Within r2SCAN meta-GGA, AuAg4Y5 (P4/mmm) is found to have a ΔE_f of -0.45 eV/atom. U2Co2Al (P4/mbm) was studied in r2SCAN meta-GGA, where its bare plasma frequency ω_pl equals 2.57 eV, its rms Fermi velocity ⟨v_F²⟩^(1/2) equals 2.38 ×10⁵ m/s, its ρ_0 × λ equals 20.8 ×10⁻¹⁶ Ω m², its minimum plasma frequency equals 2.33 eV, its maximum plasma frequency equals 2.99 eV and its electrical resistivity times electron mean free path (ρ·λ) for transport along the best axis equals 15.6 ×10⁻¹⁶ Ω m². OsAgRbCl6 (P1) was studied in HSE06 hybrid DFT, where its theoretical band gap equals 1.28 eV. Within r2SCAN meta-GGA, BiAuPd4 (C2/m) is found to have a (ρλ)_max (worst transport axis) of 18.6 ×10⁻¹⁶ Ω m². PuRbSe4 (P4/nbm) was studied in r2SCAN+rVV10, where its total magnetic moment per atom equals 0.00 μB per atom. AlGaIr2Ni2Ti2 (P-4m2) was studied in r2SCAN meta-GGA, where its volume-normalized absorption cross section of a small nanosphere in water (400–700 nm) equals 10 μm²/μm³ and its volume-normalized absorption cross section of a small nanosphere in water (700–1350 nm) equals 2.9 μm²/μm³. Within HSE06 hybrid DFT, Ac3Ni2AlO9 (P-3m1) is found to have a theoretical energy gap for one spin direction of 3.76 eV. AlRuNiFe (F-43m) was studied in r2SCAN meta-GGA, where its bare plasma frequency ω_pl equals 4.79 eV, its rms Fermi velocity ⟨v_F²⟩^(1/2) equals 4.55 ×10⁵ m/s, its ρ_0 × λ equals 14.0 ×10⁻¹⁶ Ω m² and its current spin polarisation P equals 85 %. V6RhIr (Pm-3) was studied in r2SCAN meta-GGA, where its bulk modulus B equals 245 GPa. Li4Sn3Se8 (R-3m) was studied in r2SCAN meta-GGA, where its m_e* (∥ ab) equals 0.46 m_e and its conduction-band effective mass along c equals 0.50 m_e. Within r2SCAN+U+rVV10, CrHgKCl6 (P-31c) is found to have a number of electrons in occupied 3p states per K atom of 6.0, a band center ε_3p − E_VBM of occupied K states of -11.42 eV, a number of electrons in occupied 5d states per Hg atom of 10, a band center ε_5d − E_VBM of occupied Hg states of -5.01 eV, a number of electrons in occupied 3d states per Cr atom of 4.4 and a band center ε_3d − E_VBM of occupied Cr states of -2.01 eV. Within r2SCAN meta-GGA, Ga10CuLa3 (Pmmm) is found to have a La 5d contribution to N(E_F) in states per eV per La atom of 0.64, a La 4f contribution to N(E_F) in states per eV per La atom of 0.078, a Cu 3d contribution to N(E_F) in states per eV per Cu atom of 0.059, a Ga 4s contribution to N(E_F) in states per eV per Ga atom of 0.025 and a Ga 4p contribution to N(E_F) in states per eV per Ga atom of 0.17. Bi2RhZr4 (I4/mcm) was studied in r2SCAN meta-GGA, where its real part of the relative permittivity at 633 nm equals 3.7 and its optical dielectric constant (imaginary part, 633 nm) equals 19. Within r2SCAN meta-GGA, MnV3 (Cmcm) is found to have an average QTAIM charge of V of 0.22 e and an average QTAIM charge of Mn of -0.65 e. Within r2SCAN meta-GGA, CuCaCsH4 (P2_1/m) is found to have an effective mass of electrons of 0.91 m_e. Experiment gives Rb2CrCl4 (I4/mmm) an ordered moment of 3.8 μB (K2NiF4 type, for Cr, 4.3 K, neutron scattering). dirubidium chromium tetrachloride (I4/mmm) was studied in r2SCAN+U+rVV10, where its local magnetic moment on Cr equals 3.51 μB. AuSc2Si2 (C2/m) was studied in r2SCAN meta-GGA, where its D(E_F) with spin-orbit interaction equals 0.53 per eV per atom. Within r2SCAN meta-GGA, Pd2MgCa2 (P4/mbm) is found to have a number of electrons in occupied 4d states per Pd atom of 9.7 and a Pd 4d-band center vs. E_F (occupied states) of -2.85 eV. Within r2SCAN meta-GGA, Zn5NiHf (P4/mmm) is found to have a bare plasma frequency ω_pl of 4.88 eV, an rms Fermi velocity ⟨v_F²⟩^(1/2) of 6.37 ×10⁵ m/s, a ρ_0 × λ of 13.8 ×10⁻¹⁶ Ω m², a minimum plasma frequency of 4.84 eV, a maximum plasma frequency of 4.90 eV and an electrical resistivity times electron mean free path (ρ·λ) for transport along the best axis of 13.7 ×10⁻¹⁶ Ω m². Within r2SCAN+U, YBi3Cr4O12 (Pm) is found to have an electron effective mass along b of 1.1 m_e, an electron effective mass at 5° from [10−1] of 1.3 m_e and an electron effective mass at 7° from [101] of 1.7 m_e. Zr2CrS4 (C2/m) was studied in r2SCAN meta-GGA, where its shear modulus equals 46.4 GPa, its E equals 114 GPa, its negative ratio of transverse to axial strain equals 0.22, its crystal density equals 4.45 g/cm3, its bulk modulus equals 67.9 GPa and its universal anisotropy index A^U equals 0.45. Within r2SCAN+rVV10 shifted to the HSE06 gap, Rb3P2Cl9 (P-3m1) is found to have a long-wavelength refractive index of 2.10, an ε_∞ of 4.40, a 589 nm refractive index of 2.29, a long-wavelength refractive-index anisotropy of 0.005, a Δn(589 nm) of 0.018 and an energy at which direct absorption first reaches 1 per micrometre of 2.63 eV. Within r2SCAN meta-GGA, PdNiY2 (Pmc2_1) is found to have a Pd quadrupolar coupling magnitude of 130 MHz and a highest-frequency Pd NQR line of 36.6 MHz. Within r2SCAN meta-GGA, V3Ti2B6 (Cmmm) is found to have a number of electrons in occupied 3d states per Ti atom of 2.9, a Ti 3d-band center vs. E_F (occupied states) of -2.31 eV, a number of electrons in occupied 3d states per V atom of 3.9, a V 3d-band center vs. E_F (occupied states) of -2.28 eV, a number of electrons in occupied 2p states per B atom of 2.6 and a B 2p-band center vs. E_F (occupied states) of -4.55 eV. Within r2SCAN meta-GGA, ErLiGe (P-62m) is found to have a percentage of solar radiation absorbed by an opaque slab of 52 %, a visible light transmission (VLT) through a 10 nm film of 22 %, a hyperbolic bandwidth of 0.00 eV and an absorptive part ε_2 of the interband dielectric function averaged from 800 to 2500 nm of 11. Within r2SCAN meta-GGA, BiSc4SbSe2 (P2/m) is found to have a N(E_F) of 0.50 per eV per atom. Within GW (G0W0 from r2SCAN), Zr3Ba4O10 (I4/mmm) is found to have a theoretical band gap of 5.22 eV. Within r2SCAN meta-GGA, BaSiF (R-3m) is found to have an electric field gradient V_zz at Ba of -0.65 ×10²¹ V/m², a quadrupole asymmetry parameter for barium of 0.00, a Ba quadrupolar coupling magnitude of 3.73 MHz, a highest-frequency Ba NQR line of 1.86 MHz, an electric field gradient V_zz at Si of -3.87 ×10²¹ V/m² and a quadrupole asymmetry parameter for silicon of 0.00. BiRe2O6 (C2/c) was studied in r2SCAN meta-GGA, where its number of electrons in occupied 6s states per Bi atom equals 1.7, its Bi 6s-band center vs. E_F (occupied states) equals -10.15 eV, its number of electrons in occupied 6p states per Bi atom equals 1.3, its Bi 6p-band center vs. E_F (occupied states) equals -5.58 eV, its number of electrons in occupied 5d states per Re atom equals 4.5 and its Re 5d-band center vs. E_F (occupied states) equals -5.07 eV. Pt4Pd4Sb (I4/mmm) was studied in r2SCAN meta-GGA, where its theoretical E_g^SOC equals 0.00 eV. MnPd5Zn6 (Immm) was studied in r2SCAN meta-GGA, where its mean Bader atomic volume of manganese equals 12.1 Å3, its mean Bader atomic volume of palladium equals 17.1 Å3 and its mean Bader atomic volume of zinc equals 11.8 Å3. Lu5Si3O (I4/mcm) was studied in r2SCAN meta-GGA, where its shear modulus equals 54.8 GPa, its E equals 134 GPa, its negative ratio of transverse to axial strain equals 0.22, its crystal density equals 8.85 g/cm3, its bulk modulus equals 79.4 GPa and its universal anisotropy index A^U equals 0.41.